Computed values

Formula & Space group & System & Method & Result \\
\hline
Hf$_{2}$ZrCo$_{3}$ & P4/mmm & - & DFT-PBEsol & length of lattice vector a 3.116 angstrom; lattice parameter c 9.405 angstrom; calculated density 11.36 g/cm3; mean distance to the closest neighbouring atom 2.688 angstrom; closest atom–atom distance 2.672 angstrom \\
MgBeSe$_{2}$ & I-42d & As dopant on a Se site, 1 out of 16 & TASK & total magnetization of the cell 0.994 Bohr magnetons; maximum spin magnetic moment on a single atom 0.365 Bohr magnetons \\